Simulation summary

LiMg<sub>4</sub>Cd<sub>2</sub>AlTe<sub>8</sub> (I-4m2), antimony on the tellurium site (SbTe)
functional: the study of a defect (r²SCAN+rVV10, against HSE06's band edges, with one trapped carrier's self-interaction removed)
formation energy of the defect with the Fermi level at mid-gap, under growth conditions that favour it: 0.93 eV

Cd<sub>2</sub>Ga<sub>6</sub>S<sub>11</sub> (cadmium gallium sulfide) (C2)
functional: r2SCAN
ΔE<sub>f</sub>: -0.81 eV per atom

Ba<sub>9</sub>Sb<sub>2</sub>Te<sub>6</sub> (P-31m)
functional: r²SCAN+rVV10
magnetic moment: 0.00 μ_B/atom

Nd<sub>11</sub>As<sub>12</sub>Se<sub>11</sub> (Pm)
functional: r²SCAN+rVV10
ΔE<sub>f</sub>: -1.64 eV per atom

Ca<sub>15</sub>Rh(O<sub>2</sub>)<sub>16</sub> (I4/mmm)
functional: r2SCAN
calculated E<sub>gap</sub>: 1.89 eV

ordered Ba<sub>0.5</sub>Sr<sub>0.5</sub>PtO<sub>3</sub> (P31m)
functional: r2SCAN
ΔE<sub>f</sub>: -1.71 eV per atom

CsLi<sub>3</sub>Ba<sub>4</sub>As<sub>3</sub> (cesium lithium barium arsenide) (P3m1)
functional: r²SCAN+rVV10
remark: the magnetic order is undecided
largest local moment: 0.12 μB
magnetisation μ<sub>0M</sub>: 0.03 T
abs(P(E<sub>F</sub>)): 20 %

Mg5Zn2As2Te4 (P-3m1)
functional: r²SCAN+rVV10
mean atomic volume: 23.1 Å^3/atom

Mg8Zn8Sn7Ge9AsN31 (P1), (001) surface
functional: r2SCAN
surface formation energy: 1.60 J/m2

CrRh<sub>2</sub> intermetallic (P6<sub>3</sub>/mmc)
functional: r2SCAN
bulk modulus B<sub>0</sub>: 217 GPa

Rb<sub>4</sub>CaBiI<sub>3</sub> (rubidium calcium bismuth iodide) (P4/nmm)
functional: HSE06
calculated E<sub>gap</sub>: 1.83 eV

AlF4 (I41/amd)
functional: HSE06
calculated min. direct gap: 7.07 eV